First-principles data

InAsAl2P4 [#156] / HSE06 / computed band gap 0.00 eV
InBiNb2S4Se4, freestanding sheet / HSE06 / computed band gap 1.02 eV
NbMoReWS8 [#25], +2% biaxial strain in the (010) plane, other dimensions held / LDA / computed band gap 0.00 eV
3C-SiC [#216], -1.5% biaxial strain in the (110) plane / PBEsol+D3(BJ) / computed band gap 1.03 eV; vs experiment: unstrained SiC (β, sphalerite, F-43m): band gap 2.3 eV (298 K)
zinc-blende GaAs [#216], -3% uniaxial strain along [111] / HSE06@PBE / computed band gap 0.63 eV; vs experiment: unstrained GaAs (sphalerite, F-43m): band gap 1.43 eV (at Γ)
MnFe2 [#164] / revTPSS / computed band gap 0.00 eV
Ta2O5 [#8], +1.5% uniaxial strain along [001] / HSE06@PBE / computed band gap 4.87 eV; vs experiment: unstrained Ta2O5 (phase not stated): band gap 4.0 eV (approximate)
TaVO5 [#11], at 20 GPa / TPSS / computed band gap 1.73 eV